| Formula | Symmetry | System | Functional | Remark | Result |
|---|---|---|---|---|---|
| RuCp2 adsorbed on Ru(10-15) precovered with 8.9 NH per nm² | - | in-plane cell area 1.69 nm² | optB88-vdW//rev-vdW-DF2 | the same calculation in rev-vdW-DF2 missed its lab check on clean surfaces; an adsorbed state may be short-lived; it binds differently on the clean surface | ΔE_ads relative to the clean surface (positive = weaker adsorption) 2.26 eV |
| a-InGaZnO (In:Ga:Zn = 1:4:1) | - | Ga atom (bonded to 5 O at 1.85 to 2.00 Å), quenched, defect-free, sample ID 4 | r2SCAN | such values missed their lab check; a learned potential made the glass | ⁷¹Ga quadrupolar coupling constant C_Q -7.7 MHz; η_Q 0.82 |
| OH + bare rutile GeO2(110) system | - | intact molecule, surface coverage 0.93 nm^-2 | rev-vdW-DF2//r2SCAN+rVV10 | not checked against measurements; a self-trapped state could be lower; the gap nearly closes, so it's sensitive to the cell and method; depends on the slab's thickness | E_ad (negative values indicate attraction to the surface) -1.65 eV |
| NH2NH(ads) → NH2N(ads) + H(ads) on the Rh(100) surface | - | - | RPBE//rev-vdW-DF2 | - | activation energy (E_a) relative to the adsorbed reactant state 0.94 eV |
| h-BN | - | Al_B–B_N pair, at the measured lattice, charge -1, spin 1/2, about Cs symmetry, nucleus: N with 2 B at 1.41 Å and 1 Al at 1.77 Å, 3.13 Å from the atom with the most spin, mean of 2 alike | DD-PBE0 on HSE06 geometries | - | isotropic part of the nitrogen-14 hyperfine tensor 5.22 MHz; ¹⁴N dipolar HFCC A_dip (A∥ = A_iso + 2A_dip) 0.97 MHz; C_Q(¹⁴N) -1.91 MHz; spin density integrated over the atom's Voronoi cell 0.016 electrons |
| Mo | Im-3m | Cu-Cl pair (Cu on Mo's site and Cl on Mo's site), 108-site supercell, 2.98 Å apart, on lattice sites 2.73 Å apart, sharing no host neighbours | r2SCAN | - | change in total relaxation volume on association of the two defects 0.3 Å3; maximum host-atom displacement 0.08 Å; partial charge on copper from Bader analysis -0.37 e; minimum Cu-Mo distance 2.73 Å; offset Δr(Cu) from the lattice site 0.02 Å; partial charge on chlorine from Bader analysis -0.78 e |
| clean (110) surface of In0.5Ga0.5As | - | F atom (bonded to In of the surface) of reacted SF6 (split into F3S (with no bond to the surface), F (on In), F (on As) and F (on Ga)), at a coverage of 0.69/nm² | r2SCAN on r2SCAN+rVV10 geometries | the alloy is an ordered stand-in; other products may be lower | ground-state Bader charge of F -0.70 e; QTAIM charge of F in the presence of the core hole, including the hole's charge -0.02 e; Bader electrons gained by the adsorbate upon core-hole creation (overestimates the charge transfer) 0.19 |
| beta-Si3N4 (10-10) (clean surface) | - | surface N atom (bonded to H and 2 Si; level with the adsorbate-free surface's top heavy atom) beside reacted HCl (split into Cl (on Si) and H (on N)), at a coverage of 0.76/nm² | r2SCAN+rVV10 | other products may be lower | r(N-H) 1.02 Å; smallest bonded N–Si distance 1.69 Å; longest N–Si bond 1.70 Å |
| amorphous Ga-Zn oxide (Ga:Zn = 2:1) | - | Ga atom (bonded to 4 O; 3.09 Å from the defect) at interstitial H (charge +1; as a hydroxyl; nearest metals Zn at 2.3 Å, Ga at 2.4 Å, Ga at 2.9 Å, Zn at 3.0 Å and Ga at 3.1 Å) | r2SCAN | such values missed their lab check; a learned potential made the glass; includes a lasting rearrangement of the glass | ⁷¹Ga quadrupolar coupling constant C_Q -12.4 MHz; η_Q 0.24 |
| stibnite Sb2S3 | Pnma | interstitial B | r2SCAN+rVV10 | - | shortest B–S bond length, q = +3 1.92 Å; shortest B–S bond length, q = +1 1.90 Å; shortest B–S bond length, q = -1 1.87 Å |
| N-substituted ZnSe (F-43m, Se-site dopant fraction 6.25%, dopant concentration 1.4×10²¹ cm⁻³) | - | neutral dopants arranged periodically, fixed undoped r2SCAN cell, without spin-orbit interaction | r2SCAN | not checked against measurements | cell volume times rms matrix element of the dopant potential between valence states separated by 0.78 Å⁻¹ and lying 0.21 eV from the band edge 4 eV Å³ |
| t-ZrO2 (100) slab in vacuum (P42/nmc, 5 cation layers) | - | indexing cell: 3.6 × 3.6 × 5.2 Å, adsorbates: none | r2SCAN on r2SCAN+rVV10 geometries | not checked against measurements; it may have no barrier to the lower form; only metastable | surface energy (mean of both faces) 1.62 J m-2; total energy relative to the bulk m-phase (P21/c) 835.7 meV per cation; magnitude of the vacuum-level step across the film 0.00 eV |
| In vacancy near the interface of Al2O3 on In-terminated InP(001) | - | 1.2 Å into the InP from interface 1, the upper cation-terminated (001) face of InP against Al2O3, site bonded to 2 O + 2 P | TASK | one site in one model; the same calculation in HSE06 missed its lab check | -1/-3 CTL relative to the InP VBM 1.53 eV |
| Ru interstitial impurity inside a free-standing trigonal-prismatic (2H) MoS2 monolayer | - | - | rev-vdW-DF2 | the same atoms are lower as another defect; such values missed their lab check | (0/+) CTL above the VBM 0.17 eV; (0/+) CTL below the CBM 1.55 eV; CTL (+1/0) w.r.t. vacuum -5.99 eV; (-/0) CTL above the VBM 2.08 eV; (-/0) CTL below the CBM -0.35 eV; CTL (0/-1) w.r.t. vacuum -4.08 eV |
| Pd substituting for W in amorphous WSi2 | - | site average | RPBE on r2SCAN geometries | not checked against measurements; a learned potential made the glass | substitutional formation energy referenced to bulk Pd and bulk W -0.05 eV |
| bare TiN(100) | - | reaction ZnEt* → Zn* + Et* (further dissociation; following ZnEt2 → ZnEt* + Et*; the grafted Zn is bonded to one N of the surface), 1.16 nm² cell | RPBE//r2SCAN+rVV10 | not checked against measurements; its electronic state is in doubt; the initial surface has a lower form | Δ_rE -0.01 eV |
| a-InGaZnO (In:Ga:Zn = 1:3:6) | - | O atom (bonded to 2 Ga and 2 Zn; to 1 Ga and 2 Zn without the defect; 2.69 Å from the defect) at an O vacancy (charge +2; the missing O was bonded to 1 Ga and 3 Zn; nearest metals Zn at 2.0 Å, Zn at 2.0 Å, Ga at 2.2 Å, Zn at 2.8 Å and Ga at 3.0 Å) | r2SCAN | not checked against measurements; a learned potential made the glass; includes a lasting rearrangement of the glass; without the cell's charged background, about 0.2 eV higher per unit of positive charge; with the core hole its sign may differ | O 1s BE shift (initial state only) vs. mean O BE of the defect-free film 0.39 eV; initial-state O 1s core-level shift (CLS) from the same atom's binding energy in the pristine structure 0.82 eV |
| ZnSe | F-43m | tensile loading in the [110] direction, uniaxial stress state | RPBE | not checked against measurements | ε_eng at peak tensile stress 25 % |
| InGaZnO4 (amorphous, surface OH: 6.9 nm⁻²) | - | loss peak (mostly the O-H stretch of hydrogen-bonded OH bonded to In and Zn) in the infrared difference spectrum (after less before, reacting groups only, field normal to the surface, 20 cm-1 line width) of the step O-H* + AlMe3 → O-AlMe2* + CH4, in-plane cell area of 1.2 nm² | r2SCAN+rVV10 | such values missed their lab check in r2SCAN+rVV10; one small patch, and a learned potential made the glass; the product may have lower forms | harmonic frequency 3684 cm^-1 |
| amorphous ternary oxide containing indium and zinc in a mole ratio of 2 to 1 | - | Zn atom (bonded to 4 O; 3.82 Å from the defect) at interstitial H (charge -1; as a hydroxyl; nearest metals Zn at 2.5 Å, Zn at 2.6 Å, In at 2.7 Å, In at 2.8 Å and In at 2.9 Å) | LAK on r2SCAN geometries | such values missed their lab check; a learned potential made the glass; metals trap two of the electrons, and in HSE06 such forms are almost never as stable as charge +1; includes a lasting rearrangement of the glass | ⁶⁷Zn NMR quadrupolar coupling parameter C_Q -24.0 MHz |
| wurtzite ZnO | P63mc | F_O–V_Zn pair, net magnetization 2 μB (q = +1), 1 μB (q = 0) | HISS | - | configuration coordinate displacement ΔQ for the +1/0 transition 2.82 amu^½ Å; ΔR_max between charge states +1 and 0 0.18 Å |
| LiTaO3 | R3c | LiNbO3 structure, (0001) biaxial tension, equal in-plane strains, zero out-of-plane normal stress | r2SCAN | the structure may change to another form before the highest stress; past the first instability in r2SCAN | bond distance r_Li–O (bond with the largest elongation, ε_biaxial = 10.5%) 2.688 Å; bond distance r_Li–O (bond with the largest elongation, ε_biaxial = 11%) 2.756 Å; bond distance r_Li–O (bond with the largest elongation, ε_biaxial = 11.5%) 2.845 Å; bond distance r_Li–O (bond with the largest elongation, ε_biaxial = 12%) 2.968 Å; bond distance r_Li–O (bond with the largest elongation, ε_biaxial = 12.2%) 3.055 Å; bond distance r_Li–O (bond with the largest elongation, ε_biaxial = 12.5%) 3.022 Å |
| CO on MnP-type RhSi(011) (axes b < a < c), Si termination, precovered with 15.2 Si per nm² | - | in-plane cell area 1.58 nm² | rev-vdW-DF2 | the surface itself rearranges | nearest surface Si distance from adsorbate C 1.90 Å; nearest surface Si distance from adsorbate O 1.71 Å; intramolecular C–O bond length of the adsorbed species 1.42 Å |
| TiSi | Pnma | Pt migration by the vacancy mechanism, on Ti's site, paired with a vacancy of Ti, axes b < c < a | RPBE on r2SCAN geometries | not checked against measurements; activation energies built on it missed their lab check | migration energy along [010] 3.07 eV; upper bound on the migration barrier for three-dimensional diffusion 3.48 eV; energy of the highest solute–vacancy exchange transition state above the lowest-energy solute–vacancy pair 1.13 eV |